DFT results

At the r2SCAN level, C trapped at a vacancy of Ta in Ta2N (P-31m) (C next to 5 Ta, host N displaced off the lattice sites, including the vacancy's formation, C taken from diamond, removed Ta referred to the pure element) (remark: not checked against measurements) shows a solution energy without ZPE correction of 1.94 eV.
According to r2SCAN+rVV10 on rescaled r2SCAN geometries, C at a vacancy trap on the B sublattice of TiB2 (No. 191) (3-fold B-coordinated C, relative to the defect-free host, chemical potentials of diamond and pure B) (remark: not checked against measurements) has a solution energy without ZPE correction of 1.49 eV.
At the RPBE on rescaled r2SCAN geometries level, B at an interstitial site (B_{i}) in TiSi2 (No. 63) (ground-state configuration, B adjacent to 3 Si and 2 Ti, for B2H6 reacting to give dissolved B and free H2) (remark: not checked against measurements) shows a solution energy without ZPE correction of 2.31 eV and an E_sol incl. r2SCAN ZPE of 2.01 eV.
At the DD-PBE0 on r2SCAN geometries level, an extra Ir atom in porous OSG (SiCOH) with CH3:Si = 2:3 (charge state +1, E_F at midgap, averaged over the lowest-energy site of each cell) (remark: not checked against measurements; the glass is a bond-switching model) shows a solution energy relative to a free iridium atom of -2.11 eV.
According to HSE06 on r2SCAN geometries, Ge interstitial in a-AlN (charge state +1, E_F at midgap, averaged over the lowest-energy site of each cell) (remark: not checked against measurements; a learned potential made the glass; charge or spin leaves the guest in some cells) has a solution energy relative to a free germanium atom of -1.66 eV.
According to r2SCAN, interstitial S in Ni2Si (Pnma) (most stable site, S next to 4 Ni and 2 Si, S taken from S2 gas) (remark: not checked against measurements; the small cell strains the interstitial, raising its energy) has a solution energy without ZPE correction of 3.84 eV and a zero-point-corrected energy of solution ΔE_sol of 3.88 eV.
According to optB86b-vdW on r2SCAN geometries, Y on Al's site in Al (Fm-3m) (remark: not checked against measurements) has a solution energy of Y relative to bulk Y of -0.48 eV.
According to r2SCAN, an extra rhodium atom in amorphous SiO2 with an OH content of one group per six Si atoms (charge state +2, E_F at midgap, averaged over the lowest-energy site of each cell) (remark: not checked against measurements; the glass is a bond-switching model) has a solution energy relative to bulk Rh of 5.33 eV and a solution energy relative to a free rhodium atom of -0.08 eV.